Task: estimate the r2SCAN+U result for wolframite-type MnReO₄ (space group P2/c).
Answer: crystal density 7.41 g/cm3, energy above the lowest-energy combination of other phases 13 meV/atom and total density of states (TDOS) at E_F 0.31 per eV per atom

Task: estimate the r2SCAN+U result for YFeO2 (space group R-3m).
Answer: crystal density 4.67 g/cm3 and energy above the lowest-energy combination of other phases 218 meV/atom

Task: estimate the r2SCAN+D4 result for C₅H₇S₂Cl (space group C2/c).
Answer: crystal density 1.49 g/cm3 and energy above the lowest-energy combination of other phases 95 meV/atom

Q: What does r2SCAN give for CuCoF6 (space group R-3)?
A: The crystal density is 4.31 g/cm3 and the cohesive energy is 3.65 eV atom⁻¹.

Q: What does r2SCAN+rVV10 give for LiMnGeF7 (space group P-3)?
A: The crystal density is 4.03 g/cm3, the energy above the lowest-energy combination of other phases is 23 meV/atom and the cohesive energy is 4.43 eV atom⁻¹.

Task: estimate the r2SCAN result for Ac₂MgTiO₆ (space group C2/m).
Answer: crystal density 8.14 g/cm3, energy above the lowest-energy combination of other phases -59 meV/atom and cohesive energy 6.61 eV atom⁻¹

Task: estimate the PBE result for cubic vacancy-ordered double perovskite Rb₂SnI₆.
Answer: crystal density 4.17 g/cm3, energy above the lowest-energy combination of other phases 14 meV/atom and cohesive energy 2.27 eV atom⁻¹

Q: What does r2SCAN+U give for Mg₂Mn₃Fe₇O₁₆ (space group Pm)?
A: The crystal density is 4.65 g/cm3 and the energy above the lowest-energy combination of other phases is 45 meV/atom.